DFT results

## In4NP2As (space group Pmm2, No. 25), Pmm2-type order, 29% pairs of dissimilar atoms
DFT-HSE06 results
theoretical band gap: 0.2 eV